First-principles data

Au substituting for Pt in orthorhombic PtSi (space group Pnma) (1 in 16) was studied in SCAN (remark: doubtful: it includes the strain energy of another functional's geometry), where its ΔE<sub>sub</sub> equals 2.0 eV.